Calculated properties

Task: estimate the r²SCAN result for a random substitutional alloy of (CoxFe1−x)2B (x = 0.75) (space group I4/mcm).
Answer: V/N 8.7 Å³ per atom

Task: estimate the HSE06 result for MoO6TeZn(001) surface (space group P21212) (top layer 2 O, then Mo, from the bulk band edges).
Answer: electron affinity 4.60 eV

Q: What does r²SCAN give for a dilute Si solute in TmMn12 (space group I-4m2) (remark: it replaces Mn; with a chemical potential of 0.0 eV for the replaced atom)?
A: The solution energy E_sol (elemental solute reference) is -0.84 eV.

Q: What does HSE06 give for interstitial hydrogen in GaSe (gallium selenide) (space group C2/m)?
A: The transition level (−/+) above E_v is 1.45 eV and the transition level (−/+) below E_c is 0.71 eV.

Q: What does r²SCAN+rVV10 give for a random substitutional alloy of (ScxAl1−x)2Te3 (x = 0.9375) (space group Fddd)?
A: The V/N is 29.6 Å³ per atom.

Q: What does HSE06 give for CsSmTe3Zn(011) surface (space group Cmcm) (top layer Zn, then 2 Te, from the bulk band edges) (remark: 4f levels left out)?
A: The electron affinity is 3.18 eV.

Task: estimate the r²SCAN with HSE06 band edges result for fluorine replacing oxygen in La2O4 (space group C2/m) (Wyckoff position 4i (0.15, 0, 0.86), chemical potentials set by the decomposition products) (remark: further charges may be stable).
Answer: defect formation energy at the valence band maximum (q = -1) 2.99 eV

Q: What does r²SCAN+rVV10 with HSE06 band edges give for arsenic replacing tellurium in GaLaTe2 (space group P21/m) (2e (0.72, 0.25, 0.93)) (remark: further charges may be stable)?
A: The transition level (−/+) above E_v is 0.13 eV and the transition level (−/+) below E_c is 1.39 eV.